| crystal | space group | case | functional | remark | electron work function [eV] |
|---|---|---|---|---|---|
| Ta2Co3Si (tantalum cobalt silicide) | P63/mmc | (10-10) face, 4.2 Å film | r2SCAN+rVV10 | - | 4.26 |
| Ta-Mo-Pt compound Ta5Mo4Pt | P4/mmm | (1 0 1) face, 12.6 Å film | PBEsol | doubtful: the cells may differ in a second way, such as a distortion that only some of them made, so their differences needn't come from the stated change | 3.91 |
| MnCoNiSe3 (manganese cobalt nickel selenide) | - | chlorine-for-selenium substitution (next to 2 Mn and 3 Ni) in a sheet, 1 in 18 | r2SCAN+rVV10 | doubtful | 5.30 |
| Y-Sc-In compound Y2ScIn2 | P4/mbm | (1 0 1) face, 7.6 Å film | TASK | - | 2.98 |
| PdAuAl4 | P4/mmm | (101) surface, 6.9 Å film | PBEsol | - | 4.33 |
| Sb4Te3 | R-3m | (11-20) face, 10.8 Å film | r2SCAN | - | 4.68 |
| Y3ScIn4 | P4/mmm | (110) surface, 12.9 Å film | HSE12s | - | 3.74 |
| FeCuO3 (iron copper oxide) | R-3 | (0001) face, 18.2 Å film | r2SCAN | not the ground state | 5.21 |